crystal  symmetry  case  functional  remark  formation energy [eV]
Hf3C2Sb  P63/mmc  neutral Sb-on-Hf antisite defect (3-fold site), 48-atom supercell, elemental reference states  optB88-vdW  doubtful: it includes the strain energy of another functional's geometry  5.24
Ge7S3SeTe3  P1  neutral Se vacancy, 70-atom cell, from the pure elements  DFT-PBEsol  doubtful  1.59
Sc4Ga2CN  P-3m1  neutral N vacancy, 32-atom cell, from the pure elements  r2SCAN+SOC  doubtful: it includes the strain energy of another functional's geometry  4.79
WIr7  Fm-3m  neutral vacant W site, Ir-rich case, periodic cell with 32 atoms  SevenNet-l3i5 (machine-learned potential)  -  0.54
In2Ga3As3Sb2  Cm  neutral vacant As site (next to 3 Ga and 1 In), 30-atom supercell, elemental reference states  PET-OMAD-S (machine-learned potential)  -  2.49
V2CdBr6  -  neutral vanadium-on-Br antisite defect (next to 3 V) in a sheet, 27-atom supercell, elemental reference states  MACE-MPA-0 (machine-learned potential)  not the ground state  5.18
LaScNi10  Pmmm  neutral Ni vacancy (site 2 of 5), 24-atom cell, from the pure elements  DFT (r2SCAN)  -  1.54
Sc4In3AlN8  Pm  neutral N interstitial, 32-atom cell, from the pure elements  optPBE-vdW  doubtful: it includes the strain energy of another functional's geometry  3.26
NaCuMnSe2  Cm  neutral Se self-interstitial, 30-atom supercell, elemental reference states  DFT (r2SCAN)  doubtful: it includes the strain energy of another functional's geometry  2.84
RhZn15  P312  neutral interstitial H atom, Rh-rich case, periodic cell with 48 atoms  DFT (r2SCAN)  -  0.78
Mg2ScTaO6  R3  neutral vacant O site (site 2 of 2), 40-atom supercell, elemental reference states  r2SCAN+D3(BJ)  -  7.06
Ge5Si5C2  P1  neutral interstitial Li atom, 48-atom supercell, elemental reference states  DFT-PBEsol  doubtful: a reported test of magnetic order or of stability may not show what is said of it  -0.98